Q: What does HSE06 give for interstitial C near the interface between nitrided SiO<sub>2</sub> and the polar faces of 4H-SiC (2.2 Å into the amorphous SiO2 from interface 2, the C face, (000-1), of 4H-SiC against nitrided SiO2, bonded to 1 O + 1 Si at charge +2, bonded to 1 O + 2 Si at charge -2) (remark: one site in one model; includes a wider rearrangement of the stack; not converged with the cell's size; this method missed its lab check)?
A: The U_eff (q = +1) is -1.09 eV.

Q: What does PBEsol ΔSCF on r2SCAN+rVV10 geometries give for a C atom (bonded to H and 2 C, and to Ru of the surface; C-C 1.45 to 1.53 Å, C-surface Ru 2.18 Å; one of 2 alike) of intact adsorbed CpH on Ru(0001), with a quarter layer of O in hcp hollows (2×2) (coverage 0.99 per nm²) (remark: its lab check passed, but had no case like this; a bond of the surface opens)?
A: The C 1s binding energy (referenced to the Fermi level, calibrated to one measured line) is 283.66 eV.

Q: What does B3LYP-D4/C-PCM with no outer waters give for [TaO(C<sub>6</sub>H<sub>8</sub>N<sub>3</sub>O<sub>2</sub>)(OH)<sub>2</sub>] dissolved in water (distorted octahedral, singlet, ligand bound by 1 amine N, 1 carboxyl O and 1 ring N, protonated at ring N; ligand, in any protonation state: L-histidinate)?
A: The Ta–O(carboxyl) distance is 2.107 Å, the length of the bond between Ta and the amine N of the ligand is 2.296 Å, the Ta–N(ring) bond length is 2.438 Å, the r(Ta-oxo) is 1.774 Å, the shortest Ta–OH bond length is 1.948 Å and the length of the longest tantalum–hydroxide bond is 1.956 Å.

Task: estimate the r2SCAN+rVV10 result for a surface O atom (bonded to H and Hf, and to Mg of the adsorbate; 0.2 Å below the adsorbate-free surface's top heavy atom) beside the adsorbed product of the step O-H* + MgCp2 → O-Mg(C5H5)* + CpH on hydroxylated m-HfO<sub>2</sub>(-111) surface with terminal OH, bridging OH and H<sub>2</sub>O coverages of 2.3, 2.3 and 2.3 nm⁻² (adsorbed at an areal density of 0.76/nm²) (remark: the product may have lower forms).
Answer: oxygen–hydrogen bond length 0.96 Å, oxygen–hafnium bond length 2.13 Å and O–Mg bond length to the adsorbate 1.96 Å

Task: estimate the harmonic transition-state theory on r2SCAN+rVV10//rev-vdW-DF2 result for CH<sub>2</sub>C(OH)CHCO(ads) → CH<sub>2</sub>C(O)CHCO(ads) + H(ads) on the Rh(100) surface (remark: the same calculation in rev-vdW-DF2 missed its lab check on barriers).
Answer: base-10 logarithm of the forward reaction rate constant in s⁻¹ at 200 °C 9.2, base-10 logarithm of the forward reaction rate constant in s⁻¹ at 300 °C 9.9, base-10 logarithm of the forward reaction rate constant in s⁻¹ at 400 °C 10.3, log10 of the site-normalized backward rate constant in s⁻¹ at unit coverages, 300 °C 2.7 and log10 of the fraction of gas-phase collisions with the surface that lead to reaction at 300 °C 0.0

Task: estimate the HSE06 result for a F dopant on an O site neighboring an Y dopant on a Zr site in m-ZrO<sub>2</sub> (defect charge -1, S = 1/2, O position (3 × Zr, d<sub>avg</sub> = 2.09 Å), ~C1 point symmetry).
Answer: total spin population on the F atoms 0.01 electrons, total spin population on the O atoms 0.30 electrons, total spin population on the Y atoms 0.00 electrons and total spin population on the Zr atoms 0.69 electrons

Task: estimate the r2SCAN+rVV10//rev-vdW-DF2 result for SiHCl3 adsorbed on Si-terminated C54-TiSi2(111) precovered with 3.9 (Cp) per nm² (1.82 nm² of surface per periodic cell) (remark: the same calculation in rev-vdW-DF2 missed its lab check on clean surfaces; a pose with a barely broken bond is lower; an adsorbed state may be short-lived; the layer has a lower arrangement that the search missed; the clean surface's cell may differ in width).
Answer: change in adsorption energy relative to the clean surface (positive = weaker binding) -0.03 eV

Q: What does LAK ΔSCF on r2SCAN geometries give for an O atom (bonded to 1 Si at 1.64 Å and 2 Hf at 2.08 to 2.20 Å; bonded to the added Si; 4.3 Å into the amorphous HfO2 from the electrode's outer plane) at Si on Hf's site (3.0 Å into the amorphous HfO2 from the electrode's outer plane) in a stack of metal-insulator-metal stack (amorphous HfO<sub>2</sub>, TaN(001) electrodes, O excess of 4.8 atoms/nm²) (remark: atoms' shifts narrowly missed their lab check; one small model of the interface; the stack has a lower, rebuilt form; includes a wider rearrangement of the stack; the shift's zero is unsure by a few tenths of an eV)?
A: The O 1s core-level shift relative to the mean binding energy 3 to 5.5 Å from the metal in defect-free amorphous HfO<sub>2</sub> is 0.83 eV.

Task: estimate the r2SCAN+rVV10 result for Cs adatom on freestanding 1H-MoS<sub>2</sub> (monolayer) with one Mo atom substituted by Re (remark: this method missed its lab check).
Answer: E<sub>bind</sub> at the most favourable binding site, free-atom reference, positive when bound 2.19 eV, energy of the transition state for crossing the sheet, with the free atom as zero 11.34 eV, energy at the most stable site relative to bulk Cs -1.41 eV, energy change on moving one Cs atom from the bulk to the transition state for crossing the sheet 12.12 eV, most favourable site energy, adatom on the perfect sheet taken as zero -0.01 eV and transition-state energy for passing through the sheet, relative to an adatom on the pristine sheet 13.52 eV

Q: What does HSE06 give for interstitial O near the interface of SiO2 on GaN(1-100) (0.5 Å into the amorphous SiO2 from interface 1, bonded to 2 Si at charge 0, bonded to 2 Si at charge -2) (remark: one site in one model; one charge is only metastable; the defect moves or rebonds away from this site; this method missed its lab check; includes rebonding)?
A: The Franck–Condon (vertical) charge transition level, -1 → 0, above the GaN valence band edge is 0.67 eV, the E(q = 0, geometry of q = -1) − E(q = 0, relaxed geometry) is 2.68 eV and the ΔQ (0/-1) is 3.6 amu^½ Å.

Task: estimate the harmonic transition-state theory on r2SCAN+rVV10//rev-vdW-DF2 result for the reaction AlCl3* → AlCl2* + Cl* on Al/Ni-terminated NiAl(110) precovered with 3.7 (Cp) per nm² (1.64 nm² cell) (remark: the same calculation in rev-vdW-DF2 missed its lab check on clean surfaces' barriers; an adsorbed state may be short-lived; the saddle has no imaginary mode on a rigid slab; may be too fast, as any rise to the separated fragments isn't counted).
Answer: base-10 logarithm of the forward reaction rate constant in s⁻¹ at 200 °C 0.6, base-10 logarithm of the forward reaction rate constant in s⁻¹ at 300 °C 2.5 and base-10 logarithm of the forward reaction rate constant in s⁻¹ at 400 °C 3.9

Task: estimate the r2SCAN+rVV10 result for an M-phase (P21/c) Hf<sub>0.5</sub>Zr<sub>0.5</sub>O<sub>2</sub> (-111) film with 6 layers of metal ions and vacuum on both sides (Hf and Zr in alternate planes, bare, 2 Ga on Hf sites and 1 O vacancy per 44 Å² cell, dopants in the second cation layer) (remark: not checked against measurements; includes a move of the O vacancy to the surface).
Answer: average change in bond vectors upon doping, cation layer 1 counted from the surface near the dopants 0.92 Å, average change in bond vectors upon doping, cation layer 2 counted from the surface near the dopants 0.56 Å, average change in bond vectors upon doping, cation layer 3 counted from the surface near the dopants 0.21 Å, average change in bond vectors upon doping, cation layer 4 counted from the surface near the dopants 0.11 Å, average change in bond vectors upon doping, cation layer 5 counted from the surface near the dopants 0.06 Å and average change in bond vectors upon doping, cation layer 6 counted from the surface near the dopants 0.04 Å

Task: estimate the ωB97X-D3(BJ) result for the precursor complex in the gas-phase ligand metathesis of Ta(CH<sub>3</sub>)<sub>2</sub>I<sub>3</sub> with Al(CH<sub>3</sub>)<sub>3</sub> giving Ta(CH<sub>3</sub>)<sub>3</sub>I<sub>2</sub> and Al(CH<sub>3</sub>)<sub>2</sub>I (singlet state).
Answer: Ta-I bond length (bond that breaks during the reaction) 2.72 Å, Mayer bond order (MBO) of the Ta–I bond cleaved during the reaction 0.98, Al-C bond length (bond that breaks during the reaction) 1.97 Å, Mayer bond order (MBO) of the Al–C bond cleaved during the reaction 1.04, Ta-C bond distance (bond that forms during the reaction) 4.42 Å and Mayer bond order of the Ta–C bond formed in the reaction 0.00

Task: estimate the PBEsol on r2SCAN geometries result for Cu dissolved in RhSi in Pnma (chemical potentials bounded by the elemental phases or spontaneous vacancy formation, competing compounds not considered) (remark: the same calculation in r2SCAN missed its lab check; this route is in doubt).
Answer: equilibrium activation energy for diffusion by the Rh vacancy mechanism, relative to its most stable site (Rh-rich limit) 6.35 eV and activation energy for Rh-vacancy-mediated diffusion at equilibrium under Si-rich conditions, referenced to the most stable site 3.73 eV

Q: What does RPBE ΔSCF on r2SCAN+rVV10 geometries give for a C atom (in C11H10Co2O5; bonded to H, C and 2 Co) of the adsorbed product of the step CCTBA → CO* + C11H10Co2O5* (CCTBA dissociates at its Co-C bond) on clean Cu(111) surface (adsorbed at an areal density of 1.14/nm²) (remark: its lab check passed, but had no case like this; the product may have lower forms)?
A: The C 1s binding energy (referenced to the Fermi level, calibrated to one measured line) is 283.81 eV.

Task: estimate the PBEsol on r2SCAN geometries result for Pt dissolved in TiB<sub>2</sub> in P6/mmm (chemical potentials bounded by the elemental phases or spontaneous vacancy formation, competing compounds not considered) (remark: not checked against measurements; may not be converged with the cell's size; this route is in doubt).
Answer: activation energy for interstitial diffusion at equilibrium under Ti-rich conditions, referenced to the most stable site 8.02 eV and activation energy for interstitial diffusion at equilibrium under B-rich conditions, referenced to the most stable site 9.50 eV